DFT results

* NaMgCrF6 [P-31c]: r²SCAN+U magnetic moment 0.33 μB per atom
* tetragonal TlLa5S8 [I-4, no. 82]: DFT-r2SCAN B/G 2.13, longitudinal sound velocity 4.42 km s⁻¹, S-wave velocity V_S 2.38 km s⁻¹, v_m 2.65 km s⁻¹, Debye temperature T_D 271 K, minimum lattice contribution to the thermal conductivity 0.60 W/(m K)
* monoclinic SrCa2Fe6As6 [C2/m, no. 12]: DFT-r2SCAN magnetic moment 0.00 μB per atom
* orthorhombic Sc2RuPtGa4 [Amm2, no. 38]: DFT-r2SCAN Fermi-level DOS including spin-orbit effects 0.60 per eV per atom
* tetragonal ScMgCu2 [P4/mmm, no. 123]: DFT-r2SCAN mean atoms-in-molecules (AIM) basin volume for Sc 11.2 Å³, mean atoms-in-molecules (AIM) basin volume for Mg 6.2 Å³, mean atoms-in-molecules (AIM) basin volume for Cu 23.7 Å³
* monoclinic double perovskite Sr2CaMoO6: DFT-r2SCAN valence-band separation E_v1 − E_v2 0.00 eV
* monoclinic CuAsO4 [C2/c, no. 15]: r²SCAN shifted to the HSE06 gap calculated excess of the optical onset over the energy gap 0.23 eV, photon energy hν at the 10 per micron onset of direct absorption 3.17 eV, direct-transition absorption coefficient α(589 nm) 0.00 per μm, theoretical maximum power conversion efficiency of a 0.5 μm thick solar cell from direct absorption 5.7 %
* rhombohedral NaLi3MnH6 [R-3m, no. 166]: DFT-HSE06 calculated band gap 2.56 eV
* Ba2Pd3ZnGe4 [P-4m2]: DFT-r2SCAN plasma frequency 4.41 eV, √⟨v_F²⟩ 5.62 ×10⁵ m/s, figure of merit ρ_0λ 14.9 ×10⁻¹⁶ Ω m², ω_p,min 2.98 eV, ħω_p (max) 4.97 eV, product of bulk resistivity and mean free path (ρ_0λ) along the optimal axis 11.8 ×10⁻¹⁶ Ω m²
* monoclinic KAuPSeS2 [C2/m, no. 12]: r²SCAN+rVV10 CBM effective mass 0.34 m_0
* hexagonal TbRu3B2 [P6/mmm, no. 191]: DFT-r2SCAN maximum ρλ over the transport axes 12.8 ×10⁻¹⁶ Ω m²
* monoclinic K4Ti4OBr12 [C2/m, no. 12]: r²SCAN+U+rVV10 shifted to the HSE06 gap photon energy hν at the 10 per micron onset of direct absorption 2.00 eV, theoretical maximum power conversion efficiency of a 0.5 μm thick solar cell from direct absorption 15.7 %